With r2SCAN, we obtain for InGa2AlO6 [P-1] a net magnetic moment μ of 0.00 μ_B/atom.
With r²SCAN+rVV10, we obtain for rhombohedral NaLuTe₂ [R3̄m] a net magnetic moment μ of 0.00 μ_B/atom.
With r²SCAN+rVV10, we obtain for Li2HgGeO4 [I-42m] a net magnetic moment μ of 0.00 μ_B/atom.
Calculations on hexagonal YHf₂B₆ [P6/mmm] with r2SCAN yield a net magnetic moment μ of 0.00 μ_B/atom.
With r2SCAN, we obtain for cubic BaSc₂Se₄ [Fd3̄m] a net magnetic moment μ of 0.00 μ_B/atom.
Calculations on orthorhombic NdAgZn₂ [Pnma] with r2SCAN (remark: 4f moments left out) yield a net magnetic moment μ of 0.00 μ_B/atom.
With r2SCAN, we obtain for tetragonal Zr₈ON₄ [P4̄m2] a net magnetic moment μ of 0.00 μ_B/atom.
With r2SCAN, we obtain for cubic Y₃InN [Pm3̄m] a net magnetic moment μ of 0.00 μ_B/atom.
Calculations on cubic Zn₄SeS₃ [P4̄3m] with r2SCAN yield a net magnetic moment μ of 0.00 μ_B/atom.
With r2SCAN, we obtain for orthorhombic Y₄C₂Cl₅ [Immm] a net magnetic moment μ of 0.00 μ_B/atom.
Calculations on tetragonal Fe₄Al₃ [I4/mmm] with r2SCAN yield a net magnetic moment μ of 0.00 μ_B/atom.
With r²SCAN+D4, we obtain for triclinic IrSb₂ [P1̄] a net magnetic moment μ of 0.00 μ_B/atom.